- reaction H2* → 2 H* on Ni-terminated δ-Ni2Si(100) (axes b < a < c) precovered with 2.9 PF3 per nm², 1.05 nm² surface supercell: rev-vdW-DF2 (remark: this method missed its lab check on clean surfaces' barriers) transition-state energy relative to the adsorbed reactant 0.40 eV, reverse activation energy relative to the separately adsorbed products 0.43 eV, ETS relative to the gas-phase reactant -0.21 eV, transition-state destabilisation relative to the clean surface, both energies referenced to the gas (positive = less stable) -0.07 eV
- dissociation of adsorbed SiHSiH into 2 adsorbed SiH on Rh(100): RPBE//rev-vdW-DF2 (remark: an adsorbate has partly split) transition-state energy relative to the adsorbed reactant 1.16 eV
- CH3N(CH3)CH2CH2N* → CH3N(CH2)CH2CH2N* + H* on the Al-terminated Ni2Al3(10-11) surface: r2SCAN+rVV10//rev-vdW-DF2 (remark: the same calculation in rev-vdW-DF2 missed its lab check) transition-state energy relative to the adsorbed reactant 1.38 eV
- Mo(C6H6)2* → Mo(C6H6)* + C6H6* step on Si-terminated tetragonal-phase MoSi2(112) at a pre-coverage of 15.7 Si nm⁻², 1.65 nm² surface supercell: rev-vdW-DF2 (remark: this method missed its lab check on clean surfaces' barriers; the search may have missed a lower arrangement of the layer; the layer is metastable; the path may rise further; only an estimate, as no saddle converged) transition-state energy relative to the adsorbed reactant 0.32 eV, ETS relative to the gas-phase reactant -0.74 eV
- the reaction SiF2N(CH3)2* → SiFN(CH3)2* + F* on Si/Ti-terminated C54-TiSi2(131) (axes a < b < c): RPBE//rev-vdW-DF2 transition-state energy relative to the adsorbed reactant 0.04 eV
- reaction Ru(tmm)(CO)3* → Ru(CH2C(CH)CH2)(CO)3* + H* on Al-terminated RuAl(100) precovered with 22.3 Ru per nm², 1.61 nm² cell, tmm: trimethylenemethane: RPBE//rev-vdW-DF2 (remark: an adsorbed state may be short-lived; it may split as it lands; the program warned about an electronic state; the search may have missed a lower arrangement of the layer) transition-state energy relative to the adsorbed reactant 0.60 eV
- N2H4* → 2 NH2* on F-precovered Ir(211) (12.8 F/nm²), 1.09 nm² surface supercell: RPBE//rev-vdW-DF2 (remark: the layer rearranges into a higher form than its reference, and a lower one may exist) transition-state energy relative to the adsorbed reactant 1.53 eV, reverse activation energy relative to the separately adsorbed products 1.19 eV, transition-state destabilisation relative to the clean surface, both energies referenced to the gas (positive = less stable) 0.21 eV
- the reaction Ru(dmbd)(CO)3* → Ru(dmbd)(CO)2* + CO* on Ru(10-15) precovered with 5.9 O per nm², 1.69 nm² cell, dmbd: 2,3-dimethylbutadiene: rev-vdW-DF2 (remark: this method missed its lab check on clean surfaces' barriers; the search may have missed a lower arrangement of the layer) transition-state energy relative to the adsorbed reactant 0.10 eV, ETS relative to the gas-phase reactant -3.14 eV
- the reaction Mo((CH3)3CN)2Cl2* → Mo(CH3C(CH2)(CH3)N)((CH3)3CN)Cl2* + H* on Mo(110) precovered with 6.8 Cl per nm², 1.75 nm² cell: r2SCAN+rVV10//rev-vdW-DF2 (remark: the same calculation in rev-vdW-DF2 missed its lab check on clean surfaces' barriers; a ligand has nearly left the adsorbed molecule) transition-state energy relative to the adsorbed reactant 0.84 eV
- reaction NH* → H* + N* on Al/Ni-terminated NiAl(110) precovered with 7.5 Al(CH3) per nm², 0.94 nm² surface supercell: rev-vdW-DF2 (remark: this method missed its lab check on clean surfaces' barriers; an adsorbed state may be short-lived; the barrier may be too high, as the path starts above the reactants' lowest state; the surface itself rearranges; the layer rearranges into a higher form than its reference, and a lower one may exist) transition-state energy relative to the adsorbed reactant 2.79 eV
- HCO* scission to CO* + H* on Si-terminated ZrSi2 (021) (axis convention c < a < b): r2SCAN+rVV10//rev-vdW-DF2 (remark: the same calculation in rev-vdW-DF2 missed its lab check) transition-state energy relative to the adsorbed reactant 1.09 eV
- the reaction CH3* → CH2* + H* on Si-terminated Mo3Si(110) precovered with 7.4 CH3 per nm², 1.35 nm² cell: optB88-vdW//rev-vdW-DF2 (remark: the same calculation in rev-vdW-DF2 missed its lab check on clean surfaces' barriers; the layer has a lower arrangement that the search missed; the barrier may be too high, as the path starts above the reactants' lowest state) transition-state energy relative to the adsorbed reactant 1.14 eV, transition-state destabilisation relative to the clean surface, both energies referenced to the gas (positive = less stable) 0.94 eV
- surface reaction SiH3N(CH3)2* → SiH2N(CH3)2* + H* on NiSi (111), Ni/Si-terminated, carrying 1.9 Cp per nm² beforehand, 1.54 nm² surface supercell: RPBE//rev-vdW-DF2 (remark: an adsorbed state may be short-lived; the saddle has no imaginary mode on a rigid slab; the saddle is mainly another motion than the bond's breaking; the reactant is unbound in this method, so this means little) transition-state energy relative to the adsorbed reactant 0.17 eV
- IrCl(CO)3* ⟶ Ir(CO)3* + Cl* on a 10.2 nm⁻² H-precovered, Si-terminated IrSi(011) surface (b < a < c), 1.57 nm² surface supercell: optB88-vdW//rev-vdW-DF2 (remark: the same calculation in rev-vdW-DF2 missed its lab check on clean surfaces' barriers; the layer rearranges into a higher form than its reference, and a lower one may exist) transition-state energy relative to the adsorbed reactant 0.60 eV, transition-state destabilisation relative to the clean surface, both energies referenced to the gas (positive = less stable) 1.14 eV
- AlH3Cl* dissociating to AlH3* + Cl* on Al/Cu-terminated θ-CuAl2(101): RPBE//rev-vdW-DF2 transition-state energy relative to the adsorbed reactant 0.16 eV
- Al(CH3)3F(ads) → Al(CH3)2F(ads) + CH3(ads) on Pt(111): optB88-vdW//rev-vdW-DF2 (remark: the same calculation in rev-vdW-DF2 missed its lab check; a bond is so stretched that an adsorbate may be little more than its pieces) transition-state energy relative to the adsorbed reactant 0.16 eV